An O atom (bonded to 1 In and 2 Ga; 3.39 Å from the defect) at an O vacancy holding one H (charge -1; as H on metal; the missing O was bonded to 1 In, 2 Ga and 1 Zn; nearest metals Ga at 1.7 Å, Zn at 2.1 Å, In at 2.3 Å, Ga at 2.6 Å and Ga at 3.4 Å) in amorphous In-Ga-Zn-O (In:Ga:Zn = 1:4:1) was studied in r2SCAN meta-GGA (remark: not checked against measurements; a learned potential made the glass; metals trap two of the electrons, and in HSE06 such forms are almost never as stable as charge +1; includes a lasting rearrangement of the glass; without the cell's charged background, about 0.2 eV higher per unit of positive charge; with the core hole its sign may differ), where its initial-state O 1s core-level binding energy shift relative to the O average in the defect-free film equals -0.26 eV and its initial-state chemical shift of the O 1s XPS binding energy from the same atom's defect-free value equals -0.29 eV. Within r2SCAN meta-GGA, an O atom (bonded to 3 Ga; to 2 Ga without the defect; 2.96 Å from the defect) at an O vacancy holding two H (charge +2; as one H on metal and a hydroxyl; the missing O was bonded to 2 Ga and 1 Zn; nearest metals Zn at 1.7 Å, Ga at 1.8 Å, Ga at 3.1 Å, Ga at 3.3 Å and Ga at 3.3 Å) in a-GaZnO (Ga:Zn = 2:1) (remark: not checked against measurements; a learned potential made the glass; includes a lasting rearrangement of the glass; without the cell's charged background, about 0.2 eV higher per unit of positive charge; with the core hole its sign may differ) is found to have an initial-state O 1s core-level binding energy shift relative to the O average in the defect-free film of 0.14 eV and an initial-state chemical shift of the O 1s XPS binding energy from the same atom's defect-free value of 0.61 eV. An O atom (bonded to 2 In and 2 Ga; to 1 In and 2 Ga without the defect; 2.43 Å from the defect) at an O vacancy holding one H (charge +1; as H on metal; the missing O was bonded to 3 Ga; nearest metals Ga at 1.7 Å, Ga at 1.9 Å, Ga at 2.2 Å, In at 3.2 Å and Ga at 3.7 Å) in a-InGaO (In:Ga = 1:2) was studied in r2SCAN meta-GGA (remark: not checked against measurements; a learned potential made the glass; includes a lasting rearrangement of the glass; without the cell's charged background, about 0.2 eV higher per unit of positive charge; with the core hole its sign may differ), where its initial-state O 1s core-level binding energy shift relative to the O average in the defect-free film equals 0.49 eV and its initial-state chemical shift of the O 1s XPS binding energy from the same atom's defect-free value equals 0.32 eV. An O atom (bonded to 3 Ga; 3.16 Å from the defect) at an O vacancy holding one H (charge +1; as H on metal; the missing O was bonded to 4 Ga; nearest metals Ga at 1.9 Å, Ga at 2.2 Å, Ga at 2.3 Å, Ga at 2.5 Å and Ga at 3.3 Å) in a-InGaO (In:Ga = 1:5) was studied in r2SCAN meta-GGA (remark: not checked against measurements; a learned potential made the glass; without the cell's charged background, about 0.2 eV higher per unit of positive charge; with the core hole its sign may differ), where its initial-state O 1s core-level binding energy shift relative to the O average in the defect-free film equals -0.32 eV and its initial-state chemical shift of the O 1s XPS binding energy from the same atom's defect-free value equals -0.10 eV. Within r2SCAN meta-GGA, an O atom (bonded to 2 In, 1 Ga and 1 Zn; 3.42 Å from the defect) at an O vacancy (charge 0; the missing O was bonded to 2 In and 1 Ga; nearest metals Ga at 1.5 Å, In at 2.4 Å, In at 2.5 Å, Zn at 2.9 Å and Ga at 2.9 Å) in amorphous In-Ga-Zn-O (In:Ga:Zn = 2:3:1) (remark: not checked against measurements; a learned potential made the glass; with the core hole its sign may differ) is found to have an initial-state O 1s core-level binding energy shift relative to the O average in the defect-free film of -0.57 eV and an initial-state chemical shift of the O 1s XPS binding energy from the same atom's defect-free value of -0.18 eV. Within r2SCAN meta-GGA, an O atom (bonded to 2 In and 1 Zn; 3.98 Å from the defect) at an O vacancy with one H 3.1 Å away (charge -1; as H on metal; the missing O was bonded to 3 In; the metals nearest to the vacant site are In at 1.5 Å, In at 2.1 Å, In at 2.4 Å, Zn at 2.4 Å and In at 3.6 Å) in amorphous In-Zn oxide (In:Zn = 2:1) (remark: not checked against measurements; a learned potential made the glass; it may ionize in a larger cell; metals trap two of the electrons, and in HSE06 such forms are almost never as stable as charge +1; includes a lasting rearrangement of the glass; without the cell's charged background, about 0.2 eV higher per unit of positive charge; with the core hole its sign may differ) is found to have an initial-state O 1s core-level binding energy shift relative to the O average in the defect-free film of -0.41 eV and an initial-state chemical shift of the O 1s XPS binding energy from the same atom's defect-free value of 0.06 eV. An O atom (bonded to 2 In and 2 Ga; 2.65 Å from the defect) at an O vacancy holding one H (charge +1; as H on metal; the missing O was bonded to 1 In, 1 Ga and 2 Zn; nearest metals In at 2.0 Å, Zn at 2.1 Å, Zn at 2.3 Å, Ga at 2.5 Å and In at 3.6 Å) in amorphous In-Ga-Zn-O (In:Ga:Zn = 3:2:1) was studied in r2SCAN meta-GGA (remark: not checked against measurements; a learned potential made the glass; includes a lasting rearrangement of the glass; without the cell's charged background, about 0.2 eV higher per unit of positive charge; with the core hole its sign may differ), where its initial-state O 1s core-level binding energy shift relative to the O average in the defect-free film equals 0.53 eV and its initial-state chemical shift of the O 1s XPS binding energy from the same atom's defect-free value equals 0.29 eV. Within r2SCAN meta-GGA, an O atom (bonded to 2 In, 1 Ga and 1 Zn; to 2 In and 1 Ga without the defect; 3.61 Å from the defect) at an O vacancy holding one H (charge -1; as H on metal; the missing O was bonded to 3 In and 1 Zn; nearest metals In at 1.8 Å, In at 2.2 Å, Zn at 2.2 Å, In at 2.3 Å and Zn at 3.7 Å) in amorphous In-Ga-Zn oxide (In:Ga:Zn = 2:1:2) (remark: not checked against measurements; a learned potential made the glass; it may ionize in a larger cell; metals trap two of the electrons, and in HSE06 such forms are almost never as stable as charge +1; without the cell's charged background, about 0.2 eV higher per unit of positive charge; with the core hole its sign may differ) is found to have an initial-state O 1s core-level binding energy shift relative to the O average in the defect-free film of -0.09 eV and an initial-state chemical shift of the O 1s XPS binding energy from the same atom's defect-free value of -0.16 eV. Within r2SCAN meta-GGA, an O atom (bonded to 2 In and 1 Ga; 2.57 Å from the defect) at an O vacancy holding one H (charge -1; as H on metal; the missing O was bonded to 2 In and 1 Ga; nearest metals Zn at 1.6 Å, Ga at 1.7 Å, In at 2.3 Å, In at 2.5 Å and In at 3.7 Å) in amorphous In-Ga-Zn-O (In:Ga:Zn = 1:2:1) (remark: not checked against measurements; a learned potential made the glass; metals trap two of the electrons, and in HSE06 such forms are almost never as stable as charge +1; without the cell's charged background, about 0.2 eV higher per unit of positive charge; with the core hole its sign may differ) is found to have an initial-state O 1s core-level binding energy shift relative to the O average in the defect-free film of -0.52 eV and an initial-state chemical shift of the O 1s XPS binding energy from the same atom's defect-free value of -0.37 eV. An O atom (bonded to 1 In, 1 Ga and 1 Zn; 2.75 Å from the defect) at an O vacancy holding one H (charge +1; as H on metal; the missing O was bonded to 2 Ga and 1 Zn; nearest metals Ga at 1.8 Å, Zn at 2.2 Å, Ga at 2.9 Å, Zn at 3.1 Å and Zn at 3.2 Å) in amorphous In-Ga-Zn oxide (In:Ga:Zn = 1:1:2) was studied in r2SCAN meta-GGA (remark: not checked against measurements; a learned potential made the glass; includes a lasting rearrangement of the glass; without the cell's charged background, about 0.2 eV higher per unit of positive charge; with the core hole its sign may differ), where its initial-state O 1s core-level binding energy shift relative to the O average in the defect-free film equals 0.30 eV and its initial-state chemical shift of the O 1s XPS binding energy from the same atom's defect-free value equals 0.39 eV. An O atom (bonded to 4 In; 3.61 Å from the defect) at an O vacancy (charge +2; the missing O was bonded to 4 In; nearest metals In at 2.1 Å, In at 2.4 Å, In at 2.6 Å, In at 3.1 Å and In at 3.1 Å) in a-InZnO (In:Zn = 5:1) was studied in r2SCAN meta-GGA (remark: not checked against measurements; a learned potential made the glass; without the cell's charged background, about 0.2 eV higher per unit of positive charge; with the core hole its sign may differ), where its initial-state O 1s core-level binding energy shift relative to the O average in the defect-free film equals 0.53 eV and its initial-state chemical shift of the O 1s XPS binding energy from the same atom's defect-free value equals 0.34 eV. Within r2SCAN meta-GGA, an O atom (neighbours Zn at 1.96 Å (which has 4 O), Zn at 1.96 Å (4 O), Zn at 2.00 Å (4 O), Zn at 2.08 Å (5 O)) in a-InZnO (In:Zn = 1:5) (defect-free, quenched sample 5) (remark: not checked against measurements; a learned potential made the glass) is found to have an initial-state O 1s core-level binding energy shift relative to the O average in the defect-free film of -0.12 eV. An O atom (bonded to 3 In; 3.16 Å from the defect) at interstitial H (charge -1; as H on metal; nearest metals In at 1.9 Å, In at 2.8 Å, In at 2.8 Å, In at 3.1 Å and In at 3.5 Å) in amorphous In2O3 (a-In2O3) was studied in r2SCAN meta-GGA (remark: not checked against measurements; a learned potential made the glass; usually not the lowest form at this charge; without the cell's charged background, about 0.2 eV higher per unit of positive charge; with the core hole its sign may differ), where its initial-state O 1s core-level binding energy shift relative to the O average in the defect-free film equals -0.53 eV and its initial-state chemical shift of the O 1s XPS binding energy from the same atom's defect-free value equals -0.07 eV. Within r2SCAN meta-GGA, an O atom (bonded to 3 Ga; 2.60 Å from the defect) at an O vacancy holding two H (charge 0; as two H on metals; the missing O was bonded to 3 Ga; nearest metals Ga at 1.9 Å, Ga at 2.2 Å, Ga at 2.6 Å, Ga at 2.7 Å and Ga at 2.9 Å) in amorphous Ga2O3 (a-Ga2O3) (remark: not checked against measurements; a learned potential made the glass; with the core hole its sign may differ) is found to have an initial-state O 1s core-level binding energy shift relative to the O average in the defect-free film of 0.82 eV and an initial-state chemical shift of the O 1s XPS binding energy from the same atom's defect-free value of 0.53 eV. An O atom (bonded to 1 In and 3 Zn; 3.44 Å from the defect) at an O vacancy (charge +2; the missing O was bonded to 3 In and 1 Zn; nearest metals In at 2.2 Å, Zn at 2.4 Å, In at 2.4 Å, In at 2.5 Å and Zn at 2.8 Å) in amorphous In-Ga-Zn-O (In:Ga:Zn = 2:1:3) was studied in r2SCAN meta-GGA (remark: not checked against measurements; a learned potential made the glass; without the cell's charged background, about 0.2 eV higher per unit of positive charge; with the core hole its sign may differ), where its initial-state O 1s core-level binding energy shift relative to the O average in the defect-free film equals 0.57 eV and its initial-state chemical shift of the O 1s XPS binding energy from the same atom's defect-free value equals 0.34 eV. Within r2SCAN meta-GGA, an O atom (bonded to 4 In; 2.60 Å from the defect) at an O vacancy (charge 0; the missing O was bonded to 4 In; nearest metals In at 1.8 Å, In at 2.0 Å, In at 2.4 Å, In at 2.6 Å and In at 3.3 Å) in amorphous In-Ga oxide (In:Ga = 3:1) (remark: not checked against measurements; a learned potential made the glass; it may ionize in a larger cell; with the core hole its sign may differ) is found to have an initial-state O 1s core-level binding energy shift relative to the O average in the defect-free film of 0.53 eV and an initial-state chemical shift of the O 1s XPS binding energy from the same atom's defect-free value of 0.27 eV. Within r2SCAN meta-GGA, an O atom (bonded to 1 Ga and 2 Zn; 2.81 Å from the defect) at an O vacancy holding one H (charge +1; as H on metal; the missing O was bonded to 4 Zn; nearest metals Zn at 1.8 Å, Zn at 1.9 Å, Zn at 2.6 Å, Zn at 2.7 Å and Zn at 3.1 Å) in a-GaZnO (Ga:Zn = 1:5) (remark: not checked against measurements; a learned potential made the glass; without the cell's charged background, about 0.2 eV higher per unit of positive charge; with the core hole its sign may differ) is found to have an initial-state O 1s core-level binding energy shift relative to the O average in the defect-free film of -0.18 eV and an initial-state chemical shift of the O 1s XPS binding energy from the same atom's defect-free value of 0.07 eV. An O atom (bonded to 1 In and 3 Zn; 3.91 Å from the defect) at an O vacancy holding two H (charge +2; as one H on metal and a hydroxyl; the missing O was bonded to 4 Zn; nearest metals Zn at 1.9 Å, Zn at 1.9 Å, Zn at 2.1 Å, Zn at 3.2 Å and Zn at 3.4 Å) in a-InZnO (In:Zn = 1:3) was studied in r2SCAN meta-GGA (remark: not checked against measurements; a learned potential made the glass; without the cell's charged background, about 0.2 eV higher per unit of positive charge; with the core hole its sign may differ), where its initial-state O 1s core-level binding energy shift relative to the O average in the defect-free film equals -0.36 eV and its initial-state chemical shift of the O 1s XPS binding energy from the same atom's defect-free value equals -0.43 eV. An O atom (of a hydroxyl; neighbours Ga at 1.93 Å (which has 5 O), In at 2.34 Å (6 O), In at 2.40 Å (5 O); H at 0.984 Å; 0.98 Å from the defect) at interstitial H (charge -1; as a hydroxyl; nearest metals Ga at 2.4 Å, In at 2.5 Å, In at 2.7 Å, In at 2.9 Å and In at 3.0 Å) in amorphous In-Ga oxide (In:Ga = 2:1) was studied in r2SCAN meta-GGA (remark: not checked against measurements; a learned potential made the glass; the structure isn't a minimum in HSE06; it may ionize in a larger cell; metals trap two of the electrons, and in HSE06 such forms are almost never as stable as charge +1; without the cell's charged background, about 0.2 eV higher per unit of positive charge; with the core hole its sign may differ), where its initial-state O 1s core-level binding energy shift relative to the O average in the defect-free film equals 1.20 eV and its initial-state chemical shift of the O 1s XPS binding energy from the same atom's defect-free value equals 0.62 eV. An O atom (bonded to 1 In, 2 Ga and 1 Zn; 3.44 Å from the defect) at interstitial H (charge +1; as a hydroxyl; nearest metals Zn at 2.3 Å, Zn at 2.6 Å, In at 2.7 Å, Ga at 2.7 Å and Zn at 2.7 Å) in amorphous InGaZnO4 (cooled at 270 K/ps) was studied in r2SCAN meta-GGA (remark: not checked against measurements; a learned potential made the glass; without the cell's charged background, about 0.2 eV higher per unit of positive charge; with the core hole its sign may differ), where its initial-state O 1s core-level binding energy shift relative to the O average in the defect-free film equals 0.83 eV and its initial-state chemical shift of the O 1s XPS binding energy from the same atom's defect-free value equals 0.16 eV. Within r2SCAN meta-GGA, an O atom (bonded to 3 Ga; 3.08 Å from the defect) at interstitial H (charge +1; as a hydroxyl; nearest metals Ga at 2.4 Å, Ga at 2.4 Å, Ga at 2.8 Å, Zn at 2.9 Å and Ga at 3.0 Å) in a-GaZnO (Ga:Zn = 5:1) (remark: not checked against measurements; a learned potential made the glass; without the cell's charged background, about 0.2 eV higher per unit of positive charge; with the core hole its sign may differ) is found to have an initial-state O 1s core-level binding energy shift relative to the O average in the defect-free film of 0.43 eV and an initial-state chemical shift of the O 1s XPS binding energy from the same atom's defect-free value of 0.23 eV. An O atom (bonded to 1 Ga and 2 Zn; 3.14 Å from the defect) at interstitial H (charge +1; as a hydroxyl; nearest metals Zn at 2.4 Å, Zn at 2.4 Å, Zn at 2.6 Å, Ga at 2.7 Å and Zn at 2.7 Å) in amorphous Ga-Zn oxide (Ga:Zn = 1:1) was studied in r2SCAN meta-GGA (remark: not checked against measurements; a learned potential made the glass; includes a lasting rearrangement of the glass; without the cell's charged background, about 0.2 eV higher per unit of positive charge; with the core hole its sign may differ), where its initial-state O 1s core-level binding energy shift relative to the O average in the defect-free film equals -0.61 eV and its initial-state chemical shift of the O 1s XPS binding energy from the same atom's defect-free value equals 0.03 eV. An O atom (bonded to 1 Ga and 2 Zn; 3.77 Å from the defect) at an O vacancy holding one H (charge -1; as H on metal; the missing O was bonded to 4 Zn; nearest metals Zn at 1.8 Å, Zn at 1.8 Å, Zn at 2.0 Å, Zn at 2.2 Å and Ga at 3.1 Å) in a-GaZnO (Ga:Zn = 1:2) was studied in r2SCAN meta-GGA (remark: not checked against measurements; a learned potential made the glass; it may ionize in a larger cell; metals trap two of the electrons, and in HSE06 such forms are almost never as stable as charge +1; without the cell's charged background, about 0.2 eV higher per unit of positive charge; with the core hole its sign may differ), where its initial-state O 1s core-level binding energy shift relative to the O average in the defect-free film equals -0.51 eV and its initial-state chemical shift of the O 1s XPS binding energy from the same atom's defect-free value equals -0.13 eV. Within r2SCAN meta-GGA, an O atom (bonded to 1 In and 2 Ga; 2.53 Å from the defect) at an O vacancy holding one H (charge +1; as H on metal; the missing O was bonded to 1 In and 2 Ga; nearest metals Ga at 1.9 Å, In at 2.2 Å, Ga at 2.4 Å, Ga at 2.9 Å and Ga at 3.5 Å) in a-InGaO (In:Ga = 1:1) (remark: not checked against measurements; a learned potential made the glass; without the cell's charged background, about 0.2 eV higher per unit of positive charge; with the core hole its sign may differ) is found to have an initial-state O 1s core-level binding energy shift relative to the O average in the defect-free film of 0.47 eV and an initial-state chemical shift of the O 1s XPS binding energy from the same atom's defect-free value of 0.28 eV.